Calculated properties

DFT-r2SCAN predicts that ScZr₃C₃Br₂ [P2/m, #10] has a bulk modulus of 56 GPa.

DFT-r2SCAN gives SrLaZnSbO6 [P-1] a bulk modulus of 148 GPa.

r2SCAN+rVV10 predicts that SnV₂Br₆ [C2/m, #12] has a bulk modulus of 19 GPa.

DFT-r2SCAN gives Hf3ZrC3N [R3m] a bulk modulus of 249 GPa.

DFT-r2SCAN predicts that double perovskite Sr₂CdTeO₆ has a bulk modulus of 129 GPa.

DFT-PBEsol gives Ba₅Zn₃ [I4/mcm, #140] a bulk modulus of 16 GPa.

r2SCAN+rVV10 gives Rb₄Ag₃Cl₁₀ [I4/mmm, #139] a bulk modulus of 33 GPa.

DFT-r2SCAN predicts that HfTaCuGeSi₂S [P4/nmm, #129] has a bulk modulus of 157 GPa.

r2SCAN+rVV10 gives Cs₁₂LiAg₅BiTa₅Te₂₀Se₄ [F222, #22] a bulk modulus of 15 GPa.

DFT-r2SCAN predicts that SnTe₃ [R-3m, #166] has a bulk modulus of 50 GPa.

DFT-r2SCAN gives AgInSnSeS₃ [Ima2, #46] a bulk modulus of 67 GPa.

DFT-r2SCAN gives CsCu₆O₈ [Immm, #71] a bulk modulus of 27 GPa.

DFT-r2SCAN gives LaCeO₂ [R-3m, #166] a bulk modulus of 130 GPa.

r2SCAN+rVV10 gives SnIrTe [P21/c] a bulk modulus of 123 GPa.

r2SCAN+rVV10 gives Pb₃Zr₂TiO₁₂ [P2/c, #13] a bulk modulus of 146 GPa.

DFT-r2SCAN predicts that Ni₃InAs [Pbcm, #57] has a bulk modulus of 152 GPa.

DFT-r2SCAN gives SrCa2GeS4 [Cm] a bulk modulus of 49 GPa.

DFT-r2SCAN gives CrVS3 [P21/m] a bulk modulus of 71 GPa.

DFT-r2SCAN gives HgBeS2 [I-42d] a bulk modulus of 76 GPa.

r2SCAN+rVV10 predicts that Na₁₁CuSi₁₂O₁₂N₁₂ [P1, #1] has a bulk modulus of 113 GPa.

DFT-r2SCAN predicts that Ba₄Ti₆HO₁₃ [I4/mmm, #139] has a bulk modulus of 150 GPa.

DFT-r2SCAN gives MgZn₄Al₁₀O₂₀ [R3m, #160] a bulk modulus of 205 GPa.

DFT-r2SCAN predicts that Co₃Ni₄Ga₅ [P-3m1, #164] has a bulk modulus of 176 GPa.

DFT-r2SCAN gives AgSc₁₅O₁₆(SeO₃)₈ [P1, #1] a bulk modulus of 92 GPa.